{"formula": "BaPbMo₂O₈", "sg": "I4̄", "xc": "DD-RSH-CAM", "calculated minimum direct band gap [eV]": 6.002}
{"formula": "Sr3V2O8", "sg": "C2/m", "xc": "PBEsol", "remark": "doubtful: it relaxed to a cell whose proportions differ from the given one's by over 8%", "effective mass of electrons [m0]": 2.00}
{"formula": "SrCaCuP2", "sg": "Cmc21", "xc": "PBEsol", "heat of formation [eV/atom]": -0.86}
{"formula": "Ba₂CoPtN", "sg": "P4/mmm", "xc": "r2SCAN", "remark": "not the ground state; doubtful", "heat of formation [eV/atom]": -0.55}